amorphous SiO2 with 4.1 OH per nm², reaction O-H* + Si(OH)(OtBu)3 → O-Si(OH)(OtBu)2* + tBuOH (Si(OH)(OtBu)3 = tris(tert-butoxy)(hydroxy)silane), 1.45 nm² cell, gas at 10 Pa by transition-state theory on rev-vdW-DF2//r2SCAN+rVV10 (remark: this method missed its lab check on sticking probabilities; one patch of a glass that a learned potential made; the slab has a lower form; with estimated vibrations) -> log10 of the rate constant of the reaction from the adsorbed state in s⁻¹ (250 °C) -1.8
W (110), bare, reaction [C4H7O]* + Mo(PhEt)2 → [C4H7O]Mo(PhEt)* + PhEt (Mo(PhEt)2 = bis(ethylbenzene)molybdenum) at a full inhibitor layer of butanal (bound by butanal → C4H7O* + ½ H2; 4.0 per nm²), less one molecule per cell,, 1.48 nm² cell, gas at 10 Pa by transition-state theory on rev-vdW-DF2//r2SCAN+rVV10 (remark: not checked against measurements; from a constrained structure, not a true saddle; the true top may be higher; with estimated vibrations) -> log10 of the rate constant of the reaction from the adsorbed state in s⁻¹ (250 °C) -3.0
(110)-oriented Mo with a (2×1) superstructure of O in threefold hollows (one O per two surface Mo atoms), reaction aniline → NHPh* + H* (by N-H scission, with the H going to the surface's O), 1.12 nm² cell, gas at 10 Pa by transition-state theory on optB88-vdW//r2SCAN+rVV10 (remark: r2SCAN+rVV10 missed its lab check on sticking probabilities; with estimated vibrations) -> log10 of the rate constant of the reaction from the adsorbed state in s⁻¹ (250 °C) 5.9
amorphous MoO$_{3}$ surface bearing 4.1 OH groups per square nanometer, a model of the native oxide on Mo metal, reaction [C2H5O]* + Hf(NMe2)4 → NMe2* + [C2H5O]Hf(NMe2)3 (Hf(NMe2)4 = tetrakis(dimethylamido)hafnium) at a full inhibitor layer of ethanol (bound by EtOH + OH* → C2H5O* + H2O; 3.4 per nm²), less one molecule per cell,, 1.46 nm² cell, gas at 10 Pa by transition-state theory on optB88-vdW//r2SCAN+rVV10 (remark: not checked against measurements; a higher saddle may lie on the way; a structure isn't fully relaxed; from a constrained structure, not a true saddle; one patch of a glass that a learned potential made; with estimated vibrations) -> log10 of the rate constant of the reaction from the adsorbed state in s⁻¹ (250 °C) 8.6